We ran HISS on Fe on La's site in hexagonal La2O3 (P-3m1) (net spin 4 μB at charge -1 and 3 μB at charge -2) (remark: it has rearranged away from the named sites; a lower electronic state was found; the host also self-traps holes; such values missed their lab check) and found that its vertical emission energy if radiative (hole capture at charge -2) is 3.35 eV. When a bilayer of PtSSe (Se-Pt-S from the bottom) on GaS sliding from AbbA BcA to AbbA CaB stacking (sites lettered from the bottom, anions in capitals, strained to a common lattice) is calculated with HSE06-D3(BJ) on r2SCAN+rVV10 geometries (remark: not checked against measurements), the change in the electrostatic potential step (vacuum above minus below) is 66.6 mV and the switchable 2D polarization (half the magnitude of the change in the vertical dipole per area) is 0.295 pC/m. When the La_Al–Y_Al pair in alpha-alumina (R-3c) (charge +2, spin 1, about C1 symmetry, nucleus: O with 3 Al at 1.88 to 1.97 Å, 1 O at 2.14 Å and 1 Y at 2.52 Å, 7.27 Å from the atom with the most spin) is calculated with DD-PBE0 on HSE06 geometries, the isotropic ¹⁷O hyperfine coupling a is -34.0 MHz, the axial ¹⁷O hyperfine coupling b (A∥ = a + 2b) is -43.4 MHz, the quadrupole coupling eQVzz/h of ¹⁷O is -8.58 MHz and the net spin on the atom (in its Voronoi cell) is 0.531 electrons. We ran r2SCAN meta-GGA on an O atom (bonded to 1 In and 2 Ga; 4.00 Å from the defect) at interstitial H (charge -1; as H on metal; nearest metals Zn at 1.6 Å, Ga at 2.9 Å, In at 3.0 Å, Zn at 3.0 Å and In at 3.5 Å) in amorphous In-Ga-Zn oxide (In:Ga:Zn = 2:1:2) (remark: not checked against measurements; a learned potential made the glass; usually not the lowest form at this charge; without the cell's charged background, about 0.2 eV higher per unit of positive charge; with the core hole its sign may differ) and found that its initial-state O 1s binding-energy shift (relative to its element's mean in the defect-free film) is 0.15 eV and its initial-state O 1s binding-energy shift (relative to the same atom without the defect) is -0.26 eV. When an O atom (bonded to 4 In; 3.33 Å from the defect) at an O vacancy holding one H (charge +1; as H on metal; the missing O was bonded to 2 In and 1 Zn; nearest metals Zn at 1.9 Å, In at 2.2 Å, In at 2.6 Å, Zn at 2.7 Å and In at 3.3 Å) in amorphous oxide of In and Zn in the atomic ratio 5:1 is calculated with r2SCAN meta-GGA (remark: such values missed their lab check; a learned potential made the glass; includes a lasting rearrangement of the glass), the quadrupole coupling C_Q of ¹⁷O is -3.73 MHz and the field-gradient asymmetry η is 0.34. We ran harmonic transition-state theory on RPBE//rev-vdW-DF2 on the reaction Mo((CH3)3CN)2(N(CH3)2)2* → Mo(CH3C(CH2)(CH3)N)((CH3)3CN)(N(CH3)2)2* + H* on Si-terminated tetragonal MoSi2(112) precovered with 3.6 I per nm² (1.65 nm² cell) (remark: the barrier may be too high, as the path starts above the reactants' lowest state; any barrier to entering the layer is left out; may be too fast, as any rise to the separated fragments isn't counted) and found that its log10 of the reaction probability per collision from the gas (300 °C, if the layer doesn't block it) is -45.9. We ran ωB97M-V/SMD//B3LYP-D4 on the first intermediate in the aqueous cleavage of the Si-H bond of Si(SiH3)2(OH)-H (a cluster model of silicon) by OH⁻ (3 further explicit waters, etchant at 1 mol/L, associative path; at this point: adduct) and found that its Si-H Wiberg bond order (bond to the leaving group) is 0.89, its intrinsic atomic orbital charge on the central Si is 0.75 e and its intrinsic atomic orbital charge on the leaving H is -0.18 e. We ran GGA-PBEsol on Al3Sc (Pm-3m) (L12 structure, in tension along [211], other stresses relaxed) (remark: the same calculation in r2SCAN missed its lab check; in r2SCAN an instability sets in before the peak) and found that its ideal tensile strength (first peak of the true stress) is 14.9 GPa. We ran RPBE+D4 on Ti diffusion along the coincidence interface of Ru(0001) with two sheets of graphene (matched at 13:16 surface cells, rotated by 13.9°, graphene strained by -1% and -1%) (remark: the same calculation in r2SCAN missed its lab check; an idealized interface; its electronic state is unsure; its dispersion energy is unsure) and found that its migration barrier of the pair of substitutional Ti and a vacancy on Ru sites (along [2-1-10]) is 1.78 eV and its migration barrier of the pair of substitutional Ti and a vacancy on Ru sites (along [01-10]) is 1.78 eV. When the gas-phase protolysis Pt(CH3)2(cod) + (CH3)2NNH2 → Pt(CH3N(CH3)NH)(CH3)(cod) + CH4 (cod: 1,5-cyclooctadiene) is calculated with ωB97M-V//ωB97X-D3(BJ) (remark: this method missed its lab check on activation energies), the activation enthalpy at 298 K (from separated reactants, singlet path) is 137.3 kJ/mol. We ran HSE06-D3(BJ)//r2SCAN+rVV10 on the etch step (*N)SiF3 + HF(g) → *NH + SiF4(g) (HF breaking the last Si-N back bond; once the site has reacted with 2 HF; the site also has a dative bond to *NH2) on (10-10)-oriented β-Si3N4 covered by NH2 and NH species at respective areal densities of 4.5 and 4.5 per nm² (1.32 nm² cell) (remark: not checked against measurements) and found that its adsorption energy before reaction (negative if bound) is -0.75 eV, its reaction energy (from the separated reactants to the separated products) is -0.24 eV, its reaction energy (from the separated reactants to the adsorbed products, before desorption) is -1.30 eV and its desorption energy of the gaseous product is 1.06 eV. When gaseous MnCp(C2Me2) (name: (2-butyne)(cyclopentadienyl)manganese) is calculated with ωB97M-V//ωB97X-D3(BJ) (remark: not checked against measurements), the adiabatic ionization energy is 5.95 eV. When an O atom (bonded to 2 In and 2 Ga; 2.91 Å from the defect) at interstitial H (charge +1; as a hydroxyl; nearest metals Ga at 2.5 Å, In at 2.6 Å, In at 2.9 Å, Ga at 3.1 Å and Ga at 3.2 Å) in amorphous oxide of In and Ga in the atomic ratio 1:1 is calculated with r2SCAN meta-GGA (remark: not checked against measurements; a learned potential made the glass; without the cell's charged background, about 0.2 eV higher per unit of positive charge; with the core hole its sign may differ), the initial-state O 1s binding-energy shift (relative to its element's mean in the defect-free film) is -0.14 eV and the initial-state O 1s binding-energy shift (relative to the same atom without the defect) is 0.26 eV. We ran HSE06 on r2SCAN geometries on the recoil ejection of Ge from the surface of Ge(100)-(2×1), with one Cl on each dimer atom (kick along the outward normal to the Ge atom, which has 4 Ge-Ge bonds to the surface and lies 3.28 Å below the highest atom, 1.28 nm² cell at 0 K) (remark: the same calculation in r2SCAN missed its lab check on differences between elements' cohesive energies) and found that its frozen-atom removal energy (to take neutral Ge far away with every atom frozen) is 7.38 eV. We ran HSE06 hybrid DFT on the Ca_Ga–Si_Ga pair in hexagonal gallium nitride (charge +1, spin 1/2, about C1 symmetry, nucleus: Ga with 4 N at 1.92 to 1.96 Å, 1.96 Å from the atom with the most spin) and found that its quadrupole coupling eQVzz/h of ⁶⁹Ga is 21.5 MHz, its field-gradient asymmetry η is 0.36, its net spin on the atom (in its Voronoi cell) is -0.008 electrons, its net s spin on the atom (in its PAW sphere) is -0.006 electrons, its net p spin on the atom (in its PAW sphere) is -0.011 electrons and its net d spin on the atom (in its PAW sphere) is 0.008 electrons. We ran LC-ωPBE-D3(BJ)/SMD//B3LYP-D4 on the conversion of H2O and Hf(OH)3(NHHfF3) to Hf(OH)3(NH2) and HfF3(OH) in an aqueous medium (undissociated molecules at 1 mol/L in pure water, no explicit solvent) (remark: checked against only a few measurements) and found that its Gibbs energy of reaction at 25 °C is -59.4 kJ/mol. When a Mo atom (in Cl2MoO2; bonded to 2 O and 2 Cl, and to 2 F of the surface) of reacted MoO2Cl2 (turned into Cl2FMoO2 (with F from the slab, on F and Ti)) on fluorinated anatase TiO2(101) bearing F at 5.2 terminal and 5.2 bridging sites per nm² (coverage 0.86 per nm²) is calculated with r2SCAN on r2SCAN+rVV10 geometries (remark: other products may be lower), the Bader charge of Mo (ground state) is 2.64 e. When Bi on Ta's site in Ta2C (P-3m1) (rich limits set by the pure elements or spontaneous vacancies, ignoring other compounds) is calculated with optB86b-vdW on r2SCAN geometries (remark: not checked against measurements), the solution energy (Ta-rich, Bi from bulk Bi) is 5.13 eV and the solution energy (C-rich, Bi from bulk Bi) is 4.14 eV. We ran HSE06 hybrid DFT on the La_Zr–N_O pair in ordered Hf0.5Zr0.5O2 (Pc) (polar orthorhombic phase, Hf and Zr in alternate (001) planes, charge +1, spin 1/2, on the O site with 2 Hf and 2 Zr at a mean 2.19 Å, about C1 symmetry, nucleus: O with 2 Hf at 2.15 to 2.36 Å and 2 Zr at 2.20 to 2.36 Å, 2.54 Å from the atom with the most spin) and found that its isotropic ¹⁷O hyperfine coupling a is -16.8 MHz, its axial ¹⁷O hyperfine coupling b (A∥ = a + 2b) is -7.18 MHz, its quadrupole coupling eQVzz/h of ¹⁷O is -0.58 MHz, its field-gradient asymmetry η is 0.32, its net spin on the atom (in its Voronoi cell) is 0.041 electrons and its net s spin on the atom (in its PAW sphere) is 0.002 electrons. We ran r2SCAN meta-GGA on the F_O–Si_Hf pair in orthorhombic HfO2 (hafnium oxide) (Pca2_1) (charge +1, at a 3-fold site of O, C1 symmetry, local vibrational mode: the highest of 3) (remark: its lab check passed, but had no case like this) and found that its isotope shift of the harmonic wavenumber (³⁰Si in place of ²⁸Si at the defect's Si) is -14.4 cm-1 and its isotope shift of the harmonic wavenumber (¹⁸O in place of ¹⁶O at an O 1.62 Å from the defect's Si) is -17.6 cm-1. When the surface reaction Co(CO)3(a) → Co(CO)2(a) + CO(a) on Si-terminated CoSi2(111) with Co preadsorbed at 2.7 atoms nm⁻² (1.12 nm² cell) is calculated with harmonic transition-state theory on rev-vdW-DF2 (remark: this method missed its lab check on clean surfaces' barriers), the log10 of the forward rate constant in s⁻¹ (200 °C) is 11.5, the log10 of the forward rate constant in s⁻¹ (300 °C) is 11.7 and the log10 of the forward rate constant in s⁻¹ (400 °C) is 11.9. We ran rev-vdW-DF2 on the ZrI3–I bond-breaking step ZrI4* → ZrI3* + I* on Al-terminated D023-ZrAl3(110) and found that its Zr-I distance in the transition state (breaking bond) is 4.11 Å, its magnitude of the transition state's imaginary frequency (rigid slab) is 26 cm-1, its net Bader charge on the adsorbate in the transition state is -1.14 e and its zero-point correction to the forward barrier is -0.01 eV. When the gas-phase ligand exchange Cu(P(CH3)3)Cp + AlCl3 → Cu(P(CH3)3)Cl + AlCpCl2 is calculated with collision-limit rate theory on PW6B95-D3(BJ)//ωB97X-D3(BJ) (remark: not checked against measurements; no saddle was found, and the real rate may be far lower; the pair may be trapped as a complex), the log10 of an upper bound on the rate constant in cm³ molecule⁻¹ s⁻¹ (100 °C, high-pressure limit) is -9.6, the log10 of an upper bound on the rate constant in cm³ molecule⁻¹ s⁻¹ (200 °C, high-pressure limit) is -9.6, the log10 of an upper bound on the rate constant in cm³ molecule⁻¹ s⁻¹ (300 °C, high-pressure limit) is -9.6 and the log10 of an upper bound on the rate constant in cm³ molecule⁻¹ s⁻¹ (400 °C, high-pressure limit) is -9.5. We ran r2SCAN meta-GGA on interstitial Ni at the core of the pure-edge Lomer dislocation with Ga core atoms in cubic GaAs (gallium arsenide) (F-43m) (Burgers vector 1/2⟨110⟩, line along ⟨110⟩, glide plane (001), core structure: 5/7 ring, one defect per 16.0 Å of line) (remark: this method missed its lab check in Si; may be much too strong, as the cell's other dislocations add to the shear; includes the potential of a charged line, which depends on the cell; the crystal between the cell's cores is strongly sheared) and found that its binding energy to the dislocation (positive if they attract, Fermi level 0.24 eV above the valence band) is 0.73 eV and its binding energy to the dislocation (positive if they attract, Fermi level 0.37 eV above the valence band) is 0.63 eV. When the band of the O-H stretch of OH bonded to Si (one mode per cell) at the reacting site after the step Zr-O-H* + HfCl4 → Zr-O-HfCl3* + HCl (earlier: ZrCl4 binds at O-H and loses Cl as HCl, then H2O replaces the grafted group's Cl with OH, releasing HCl (three times)) on α-cristobalite SiO2(101) slab bearing 4.9 single silanols (≡Si-OH) per square nanometer of surface (1.6 nm² cell) is calculated with GGA-PBEsol (remark: not checked against measurements; the product may have lower forms), the infrared intensity (per cell, field normal to the surface) is 0.9 km/mol. When adsorbed CH2C(C)C(C)CH2 on Al/Ru-terminated RuAl(110) is calculated with r2SCAN+rVV10//rev-vdW-DF2 (remark: the same calculation in rev-vdW-DF2 missed its lab check; the slab's lower magnetic state isn't used), the formation energy (against CH4(g) and H2(g)) is 7.03 eV. We ran HSE06 on r2SCAN+rVV10 geometries on a bilayer of α-In2Se3-type In2Te3 (fourfold side down) on α-In2Se3-type In2Te3 (fourfold side up) in AcBbA CbBaC stacking (sites lettered from the bottom, anions in capitals) (remark: not checked against measurements) and found that its valence band maximum relative to the vacuum above (at 0.29 of the way from Γ to M) is -5.964 eV, its share of the valence band maximum on layer 1 from the bottom is 50 %, its share of the valence band maximum on layer 2 from the bottom is 50 %, its conduction band minimum relative to the vacuum above (at Γ) is -4.911 eV, its share of the conduction band minimum on layer 1 from the bottom is 50 % and its share of the conduction band minimum on layer 2 from the bottom is 50 %. We ran DD-RSH-CAM on the Zn_W defect in monoclinic WO3 (tungsten trioxide) (P2_1/c) and found that its transition level above valence band (+1/0) is 1.85 eV, its transition level below conduction band (+1/0) is 2.01 eV, its transition level above valence band (0/-1) is 2.44 eV and its transition level below conduction band (0/-1) is 1.42 eV. We ran transition-state theory on rev-vdW-DF2//r2SCAN+rVV10 on the reaction C (second layer) + Si (top layer) → C (top layer) + Si (second layer) (direct exchange between the top two layers; the two bonded atoms swap places directly, with no adatom or vacancy to help) on clean Si(001)-2×1, strained by +1.5% in its plane (2.44 nm² cell) (remark: not checked against measurements; the reference surface relaxed to a lower form) and found that its log10 of the rate constant of crossing the barrier in s⁻¹ (400 °C) is 1.7, its log10 of the rate constant of crossing the barrier in s⁻¹ (600 °C) is 4.4, its log10 of the rate constant of crossing the barrier in s⁻¹ (800 °C) is 6.1 and its log10 of the rate constant of crossing the barrier in s⁻¹ (1000 °C) is 7.2. We ran LAK on r2SCAN geometries on a Ga atom (bonded to 4 O at 1.82 to 1.87 Å) in amorphous Ga-Zn oxide (Ga:Zn = 1:1) (defect-free, quenched sample 8) (remark: such values missed their lab check; a learned potential made the glass) and found that its quadrupole coupling C_Q of ⁷¹Ga is 10.0 MHz. We ran HSE06 on r2SCAN geometries on an O atom (bonded to 1 In and 3 Zn; 2.73 Å from the defect) (the lower in coupling of 2 such) at interstitial H (charge -1; as H on metal; nearest metals Zn at 1.6 Å, Zn at 1.9 Å, Zn at 2.1 Å, Zn at 3.0 Å and Zn at 3.1 Å) in amorphous oxide of In and Zn in the atomic ratio 1:5 (remark: such values missed their lab check; a learned potential made the glass; usually not the lowest form at this charge) and found that its quadrupole coupling C_Q of ¹⁷O is 2.17 MHz. When a Ga atom (bonded to 5 O; to 4 O without the defect; 2.69 Å from the defect) at interstitial H (charge +1; as a hydroxyl; nearest metals Ga at 2.4 Å, Ga at 2.5 Å, Ga at 2.7 Å, Ga at 3.0 Å and Ga at 3.5 Å) in amorphous Ga2O3 is calculated with r2SCAN meta-GGA (remark: such values missed their lab check; a learned potential made the glass; includes a lasting rearrangement of the glass; the sign means little, as η is near 1), the quadrupole coupling C_Q of ⁷¹Ga is -14.5 MHz and the field-gradient asymmetry η is 1.